| crystal | symmetry | method | remark | heat of formation [eV/atom] |
|---|---|---|---|---|
| hexagonal NaPuCO5 | P6_3/mmc | mBEEF | doubtful: it includes the strain energy of another functional's geometry | -2.42 |